Calculated properties

When a freestanding (001)-oriented tetragonal Hf0.5Zr0.5O2 (P42/nmc) thin film with a thickness of 4 cation layers (indices based on a 3.6 × 3.6 × 5.2 Å unit cell, layered Hf/Zr ordering, 2 adsorbed H2O per face, 26 Å² surface cell) is calculated with HSE06 on r2SCAN+rVV10 geometries (remark: not checked against measurements; it may have no barrier to the lower form; sensitive to the arrangement of H; only metastable; the k-mesh can miss a band edge), the χ (from bulk CBM, face with higher E_vac) is 0.78 eV and the electron affinity (EA) based on the bulk conduction band edge, on the side where the vacuum level is lower is 0.19 eV.

We ran one-shot HSE06 on r2SCAN+rVV10 orbitals and geometries on a freestanding (100)-oriented nonpolar Pbcn HfO2 thin film with a thickness of 6 cation layers (O exchanged for NH on both surfaces at 1 per 30 Å² each, indexed to lattice parameters 4.9, 5.7 and 5.2 Å) (remark: not checked against measurements; sensitive to the arrangement of H; the k-mesh can miss a band edge) and found that its electron affinity (EA) based on the bulk conduction band edge, averaged over the top and bottom surfaces is 1.07 eV.

When the 6-cation-layer rutile (P42/mnm) TiO2(100) slab in vacuum (2×2 supercell, 1 H2O adsorbed on each surface per 54 Å² cell) is calculated with one-shot HSE06 on r2SCAN+rVV10 orbitals and geometries (remark: not checked against measurements; sensitive to the arrangement of H; one-shot gaps come out too wide in this compound; the k-mesh can miss a band edge), the electron affinity (EA) based on the bulk conduction band edge, averaged over the top and bottom surfaces is 4.26 eV.

We ran one-shot HSE06 on r2SCAN+rVV10 orbitals and geometries on an unsupported 5-cation-layer ZrO2 (001) slab cleaved from the monoclinic P21/c phase (adsorbate-free) (remark: not checked against measurements; the k-mesh can miss a band edge) and found that its electron affinity (EA) based on the bulk conduction band edge, averaged over the top and bottom surfaces is 3.04 eV.

When a free-standing (110) film of 8 cation layers cut from cubic (fluorite, Fm-3m) CeO2 (in-plane lattice relaxed, with areas as cut, bare) is calculated with r2SCAN+rVV10 (remark: not checked against measurements; the k-mesh can miss a band edge), the electron affinity (EA) based on the bulk conduction band edge, averaged over the top and bottom surfaces is 3.34 eV.

When an unsupported (100) nanosheet of 6 cation layers taken from the θ polymorph of Al2O3 (C2/m) (+2% biaxially strained bare slab, indexed to a 11.8 × 2.9 × 5.6 Å cell) is calculated with one-shot HSE06 on r2SCAN+rVV10 orbitals and geometries (remark: not checked against measurements; the k-mesh can miss a band edge), the electron affinity (EA) based on the bulk conduction band edge, averaged over the top and bottom surfaces is 1.47 eV.

We ran one-shot HSE06 on r2SCAN+rVV10 orbitals and geometries on the 10-cation-layer free-standing (110) slab of NaCl-type MgO (Fm-3m) (2×2 supercell, 7 H2O adsorbed on each surface per 50 Å² cell) (remark: not checked against measurements; some molecules are loosely bound and turn easily; sensitive to the arrangement of H; the k-mesh can miss a band edge) and found that its electron affinity (EA) based on the bulk conduction band edge, averaged over the top and bottom surfaces is 1.31 eV.

When the 6-cation-layer rutile (P42/mnm) SnO2(101) slab in vacuum (27 Å² surface cell, 1 HF added to each of the top and bottom faces) is calculated with one-shot HSE06 on r2SCAN+rVV10 orbitals and geometries (remark: not checked against measurements; sensitive to the arrangement of H; a one-shot gap may be too wide; the k-mesh can miss a band edge), the average electron affinity (EA) of the top and bottom surfaces is 6.28 eV and the calculated band-gap energy (counting any surface states) is 3.0 eV.

When a free-standing (10-10) film of 2 cation layers cut from hexagonal (P-3m1) La2O3 (indices in the a, b, c = 3.9, 3.9, 6.1 Å setting, adsorbate-free) is calculated with HSE06 on r2SCAN+rVV10 geometries (remark: not checked against measurements; it may have no barrier to the lower form; only metastable; the k-mesh can miss a band edge), the electron affinity (EA) based on the bulk conduction band edge, averaged over the top and bottom surfaces is 1.27 eV.